Calculated properties

DFT-r2SCAN predicts that the (100) surface of Er2Fe2Si2C (space group C2/m) (ending in Er over C) has a work function of 2.87 eV.